First-principles data

Within N12-SX, half-Heusler TiPtGe ((110)-plane biaxial strain: -3%) is found to have a computed smallest direct gap of 2.471 eV.
Sn3PbGe2Si2 [C2] was studied in PET-OMAD-S (machine-learned potential), where its bulk modulus equals 51 GPa.